We ran HSE06+D3(BJ) on an In₂Ga₃PAs₄(112̄0) slab [R3m, rhombohedral] (d_slab = 4.1 Å) and found that its calculated bandgap is 2.33 eV.